DFT results

- monoclinic Ti<sub>3</sub>Co<sub>6</sub>NiPt<sub>2</sub> (space group C2/m): DFT (r2SCAN) (remark: doubtful) mean distance from Pt to its 12 nearest neighbours 2.618 Å, mean distance from Ni to its 12 nearest neighbours 2.579 Å